| Crystal | Symmetry | Case | Method | Remark | Result |
|---|---|---|---|---|---|
| monoclinic ZrO2 | P21/c | N on O's site next to Si on Zr's site, charge +2, spin 1/2, on the O site with 3 Zr at a mean 2.09 Å, about C1 symmetry, nucleus: Zr with 7 O at 2.04 to 2.33 Å, 4.4 Å from the atom with the most spin | r²SCAN on HSE06 geometries | - | ⁹¹Zr quadrupole coupling constant C_Q -33.6 MHz; Voronoi spin population of the atom 0.004 electrons |
| 2H-AlN | - | Ti on the Al site neighboring Y on the Al site, charge +1, atom: N with 1 Ti at 1.88 Å, 2 Al at 1.89 Å and 1 Y at 2.20 Å, 1.9 Å from the defect | r²SCAN ΔSCF | such values missed their lab check | N 1s XPS chemical shift relative to the defect-free host 0.44 eV; initial-state term of ΔE_B(N 1s) (defective minus perfect crystal) 0.86 eV; final-state term of the N 1s CLS (referenced to the defect-free bulk) -0.42 eV |
| clean Co(0001) | - | surface Co atom (bonded to 9 Co, and to O of the adsorbate; 0.1 Å above the adsorbate-free surface's top heavy atom; one of 2 alike) beside the adsorbed product of the step H2O → OH* + H* (H2O dissociates at a bond to H), at a coverage of 1.19/nm² | PBEsol ΔSCF on r²SCAN+rVV10 geometries | the product may have lower forms; about the mean of a spin-split line | Co 2p3/2 CLS relative to the substrate component -0.15 eV |
| amorphous multicomponent oxide with In, Ga and Zn cations in a mole ratio of 1:1:4 | - | Ga atom (with a share of the trapped electrons; neighbours O at 1.89, 1.92 and 1.92 Å; nearest metal Zn at 2.57 Å; 1.57 Å from the defect) at an O vacancy (charge 0; the missing O was bonded to 1 In, 1 Ga and 2 Zn; nearest metals Ga at 1.6 Å, Zn at 1.7 Å, In at 2.1 Å, Zn at 2.6 Å and Ga at 3.3 Å) | LAK ΔSCF on r²SCAN geometries | not checked against measurements; a learned potential made the glass | Ga 2p chemical shift in binding energy, referenced to the average of all Ga sites in the defect-free film -0.37 eV |
| amorphous Al2O3/amorphous InGa3Zn2O8 heterostructure | - | O atom (bonded to 1 H at 0.97 Å, 1 Ga at 1.95 Å and 2 Zn at 2.02 to 2.10 Å; bonded to the added H; 2.4 Å into the amorphous InGa3Zn2O8 from the interface) at W on Ga's site with added H (charge +4; 2.5 Å into the amorphous InGa3Zn2O8 from the interface) in a stack | PBEsol ΔSCF on HSE06 geometries | atoms' shifts narrowly missed their lab check; one small model of the interface; includes a wider rearrangement of the stack; an unsure alignment; a lower structure may be missing | core-level shift (CLS) of O 1s from its mean binding energy inside the pristine (defect-free) amorphous InGa3Zn2O8 2.67 eV; initial-state O 1s CLS vs. the mean line of the defect-free a-InGa3Zn2O8 interior 2.03 eV; total minus initial-state O 1s BE shift, both measured from the mean line inside the amorphous InGa3Zn2O8 with the defect absent 0.64 eV |
| reaction TiI4* → TiI3* + I* on Al-terminated γ-TiAl(110) precovered with 8.8 CH3 per nm² | - | A = 1.37 nm² | r²SCAN+rVV10//rev-vdW-DF2 | the same calculation in rev-vdW-DF2 missed its lab check on clean surfaces' barriers; the layer has a lower arrangement that the search missed; the surface itself rearranges; the energy of spin polarization is rev-vdW-DF2's; counts from the reactant's rearranged layer; the search may have missed a lower arrangement of the layer; may include a further rebuilding of the surface; the layer is metastable; any barrier to entering the layer is left out; the slab's lower magnetic state isn't used; DFT didn't follow the whole path | transition-state energy referenced to the vapour-phase reactant -0.29 eV |
| A-La2O3 | - | vanadium on the La site, charge 0, spin 1, about C3v symmetry, nucleus: O with 1 V at 1.97 Å and 3 La at 2.36 Å, 1.97 Å from the atom with the most spin | hybrid DFT (HSE06) | - | ¹⁷O A-tensor eigenvalue of smallest magnitude -1.96 MHz; principal component of A(¹⁷O) with the second-largest magnitude -1.96 MHz; principal component of A(¹⁷O) with the largest absolute value 6.26 MHz; core contribution to the ¹⁷O Fermi contact term 2.50 MHz |
| Si2Cl6 on clean Ni(111) | - | coverage 1.20 × 10¹⁴ cm⁻², molecular state | r²SCAN+rVV10 | at best metastable, as a reacted form is lower in r2SCAN+rVV10 | Bader net charge on the adsorbed molecule or its fragments -0.07 e; ΔΦ -0.73 eV; size of the Hirshfeld-partitioned spin moment on the adsorbed species 0.02 μB |
| Si_Se in free-standing monolayer penta-PdSe2 | - | - | r²SCAN+rVV10+SOC | such values missed their lab check | (0/-) acceptor level above the valence band 1.72 eV; (0/-) acceptor level below the conduction band -0.12 eV; position of the 0/-1 defect transition level relative to E_vac -3.88 eV |
| MgZn3Se4 | P-43m | Cr on Mg's site, an ordered alloy | DFT (r2SCAN) | - | Bader charge on Cr for defect charge state q = +2 1.29 e; Bader charge on Cr for defect charge state q = +1 1.27 e; Bader charge on Cr for defect charge state q = 0 1.12 e; Bader charge on Cr for defect charge state q = -1 0.80 e |
| SiH2I_ad on the NiSi(111) facet terminated by both Ni and Si and already bearing CO at a surface density of 8.6 nm⁻² | - | A = 1.16 nm² | rev-vdW-DF2 | the surface itself rearranges; the layer rearranges into a higher form than its reference, and a lower one may exist | net adsorbate charge (Bader partitioning of the electron density) 0.11 e; Δφ on adsorption -0.03 eV; largest harmonic frequency of the adsorbed species 2170 1/cm |
| aqueous-phase splitting of the Ga(OH)2(H2O)-OZn(OH)(H2O)2 cluster at its Ga-O linkage by H3PO4 (model for IGZO, ITO and other In, Ga, Zn or Sn oxides) | - | 1 M etchant, +3 explicit H2O, direct reaction, no adduct formed | LC-ωPBE-D3(BJ)/SMD//B3LYP-D4 | this method missed its lab check; includes the metal's uptake of water; the metal may hold too few waters; forms with a further bridge, which can be much lower, were left out | G_rel of the reactant complex (RC) at 25 °C, with the infinitely separated reactants set to zero -51.0 kJ mol⁻¹; relative free energy of the transition state with respect to the separated reactants, one Ga-O bond forms, another Ga-O bond breaks and H transfers, 25 °C -9.4 kJ mol⁻¹; relative Gibbs energy of the post-reaction complex (25 °C, separated reactants as zero) -60.1 kJ mol⁻¹ |
| gaseous Si(OMe)3(OtBu) | - | name: (tert-butoxy)trimethoxysilane | G0W0@ωB97X-D3(BJ)//ωB97X-D3(BJ) | not checked against measurements | ionisation energy of occupied level 20, counted from the highest, degenerate levels grouped 22.3 eV; ionisation energy of occupied level 21, counted from the highest, degenerate levels grouped 22.5 eV; ionisation energy of occupied level 22, counted from the highest, degenerate levels grouped 25.1 eV; ionisation energy of occupied level 23, counted from the highest, degenerate levels grouped 30.9 eV; ionisation energy of occupied level 24, counted from the highest, degenerate levels grouped 31.9 eV |
| zircon (ZrSiO4) | - | Y on the Zr site neighboring the H interstitial, charge -1, spin 1/2, about C1 symmetry, nucleus: O with 1 H at 0.98 Å, 1 Si at 1.68 Å, 1 Zr at 2.33 Å and 1 Y at 2.50 Å, 2.33 Å from the atom with the most spin | PBEsol on HSE06 geometries | this charge is never the stable one | ¹⁷O A_iso 4.81 MHz; axial component of the ¹⁷O hyperfine tensor, (A∥ − A_iso)/2 -0.78 MHz; eQV_zz/h at the ¹⁷O nucleus -5.74 MHz; Voronoi spin population of the atom 0.019 electrons |
| 3R-MoS2 | - | Mn interstitial | r²SCAN+rVV10 | - | Bader charge on Mn for defect charge state q = +2 1.31 e; Bader charge on Mn for defect charge state q = +1 1.21 e; Bader charge on Mn for defect charge state q = -1 0.95 e |
| alpha-Al2O3 | R-3c | Rh interstitial, charge 0, spin 1/2, about C1 symmetry, nucleus: Rh with 5 O at 2.03 to 2.41 Å and 1 Al at 2.16 Å, part of the defect and with the most spin | PBEsol on HSE06 geometries | transition-metal guests' couplings missed their lab check; the orbital term is left out, and may be large | isotropic hyperfine constant a_iso of rhodium-103 62.1 MHz; anisotropic ¹⁰³Rh hyperfine constant b (A∥ = a + 2b) 24.6 MHz |
| TiSi2 | Fddd | Bi on the Ti site | optB86b-vdW on r²SCAN geometries | not checked against measurements | Bi impurity formation energy, referenced to bulk Bi and bulk Ti 5.78 eV |
| additional Cl atom in a-Ta50Si20N30 | - | not ZPE-corrected, mean across cells | RPBE on rescaled r²SCAN geometries | not checked against measurements; a site's energy may be too low, if the glass itself settled; a most stable site has a host atom moved to another place, and a lower one may have been missed; a lower path may have been missed; the glass itself settled at a site, which makes this unsure; the chain of hops may not join up in DFT; for H in metallic glasses such barriers are mostly above the measured ones; a learned potential made the glass | activation energy for diffusion 3.64 eV |
| wet-etch step in which aqueous F⁻ together with NH4⁺ breaks the Si-Ge bond of SiH(OH)2-GeH3 (cluster model for SiGe) | - | associative reaction path, 1 M etchant as a preformed complex, 3 added explicit waters | r²SCAN-D4/SMD//B3LYP-D4 | this method missed its lab check; ωB97M-V's barriers for Ge and SiGe are far above those from measured etch rates | effective activation Gibbs energy at 25 °C (maximum rise above the lowest preceding minimum, reactants included) 32.1 kJ mol⁻¹; common logarithm of the transition-state theory (TST) rate per bond per second with 1 molar pre-associated etchant at 25 °C 7.2 |
| clean Ge(001)-2×1 | - | reaction In (second layer) + Ge (top layer) → In (top layer) + Ge (second layer) (direct exchange between the top two layers; the two bonded atoms swap places directly, with no adatom or vacancy to help), 2.56 nm² cell | RPBE//r²SCAN+rVV10 | not checked against measurements; the reference surface relaxed to a lower form | energy of the products relative to the reactants -0.46 eV; best-site reaction energy to the product, among the sites sampled -0.54 eV |
| hexagonal BN | - | Mg on the B site neighboring O on the N site, at the measured lattice, charge +1, spin 1/2, about Cs symmetry, nucleus: Mg with 1 O at 1.95 Å and 3 N at 1.95 to 2.12 Å, part of the defect, 1.95 Å from the atom with the most spin | DD-PBE0 on HSE06 geometries | the isotropic part lacks core polarization | ²⁵Mg isotropic hyperfine coupling constant 10.6 MHz; b(²⁵Mg) = (A∥ − a)/2 -0.66 MHz |
| Sb at the (10-12)[1-210] symmetric tilt grain boundary of hcp Ru | - | solute concentration at the boundary of 1 atom/0.69 nm² | RPBE | only its sign in r2SCAN was checked against measurements | ΔW_sep per solute atom (Rice-Wang), solute at the most stable site of either fracture surface, negative for embrittlement -2.91 eV |
| O vacancy with added N near the amorphous HfO2/amorphous Al2O3 interface | - | depth in a-Al2O3 = 0.1 Å, relative to interface 1 | HISS | one site in one model; not checked against measurements | binding energy with respect to atomic N (positive = exothermic binding), q = 0 → 0 6.63 eV |
| amorphous multicomponent oxide with In, Ga and Zn cations in a mole ratio of 1:2:1 | - | O atom (bonded to 2 Ga and 1 Zn at 1.81 to 2.01 Å), no defects, quench #6 | DFT (r2SCAN) | such values missed their lab check; a learned potential made the glass | nuclear quadrupole coupling constant C_Q of ¹⁷O 5.24 MHz; η (EFG) 0.70 |